{"formula": "single fluorine atom on the (110) face of vanadium", "xc": "GGA-PBEsol", "minimum adatom–V distance at the TS of the lowest-barrier hop [Å]": 1.96, "saddle-point height over the outermost atom of the clean surface, lowest-energy hopping path [Å]": 1.44, "net Bader charge at the saddle point of the lowest-energy hopping path [e]": -0.74, "adatom local spin magnetic moment, magnitude, by Hirshfeld analysis at the saddle of the minimum-barrier hop [μ_B]": 0.00}